Calculated properties

RhCo2 (space group C2/m) | PBEsol | shortest Rh nearest-neighbour distance 2.511 Å | maximum first-shell Rh–neighbour separation r_max 2.626 Å